{"compound": "chlorine-terminated Si(110) surface", "system": "neutral S atom on Si's site, 1.25 nm² supercell", "method": "rev-vdW-DF2//r2SCAN+rVV10", "remark": "r2SCAN+rVV10 missed its lab check; includes a rearrangement of the surface; includes the strain of a crowded layer; other bonds change too; the dopant has lost some of that site's bonds", "segregation energy from the 6th layer to the outermost layer, negative when segregation is favoured [eV]": -0.51}
{"compound": "bare AlN(101̄0) surface", "system": "neutral P atom on N's site, 1.23 nm² supercell", "method": "rev-vdW-DF2//r2SCAN+rVV10", "remark": "r2SCAN+rVV10 missed its lab check", "segregation energy from the 6th layer to the outermost layer, negative when segregation is favoured [eV]": -2.95, "segregation energy from the 6th to the 2nd atomic layer, negative if favorable [eV]": -0.85, "total-energy difference E_3rd layer − E_6th layer [eV]": -0.45, "energy of the atom in the fourth layer relative to the sixth layer [eV]": -0.08}